Computed values

We ran HSE06 on a defect pair of substitutional F on the O site and an Al-site vacancy in alpha-aluminium oxide [R-3c] (charge -1, spin 1/2, about C1 symmetry, nucleus: Al with 6 O at 1.82 to 2.01 Å, 1.87 Å from the atom with the most spin) (remark: the isotropic part lacks core polarization) and found that its smallest-magnitude principal value of the ²⁷Al hyperfine tensor is -17.2 MHz, its intermediate-magnitude principal value of the ²⁷Al hyperfine tensor is -21.0 MHz and its largest-magnitude principal component of A(²⁷Al) is -21.2 MHz.